Simulation summary

Task: estimate the MACE-MPA-0 (machine-learned potential) result for RhNi2Zn3 (P4/mmm).
Answer: minimum optical phonon frequency ω_min at the Γ point (imaginary modes negative) 106.4 cm^-1

Task: estimate the PET-OMAD-S (machine-learned potential) result for Zn replacing Al (next to 8 Al, 2 Nb, 1 Ta and 1 W) in TaNbWAl₉ (Fmm2) (1 out of 27).
Answer: substitution energy 0.10 eV